| formula | case | functional | result |
|---|---|---|---|
| an intermediate of the gas-phase ligand exchange RhCl(CO)2 + AlH3 → RhH(CO)2 + AlH2Cl | singlet, with both the old and the new bonds | ωB97X-D3(BJ) | S_rel (298 K, 1 bar, separated reactants as zero) -154.3 J/(mol K); d(Rh–Al) of the additional bond between the reactants 2.73 Å; Rh–Al Mayer BO (additional inter-reactant bond) 0.26; Σq_Hirshfeld (atoms of reactant 1) 0.09 e |
| pre-reaction complex of the gas-phase protolysis NbCl5 + CH3CH(CH3)OH → Nb(CH3CH(CH3)O)Cl4 + HCl | spin-zero state | ωB97X-D3(BJ) | S_rel (298 K, 1 bar, separated reactants as zero) -163.6 J/(mol K); Σq_Hirshfeld (atoms of reactant 1) -0.21 e |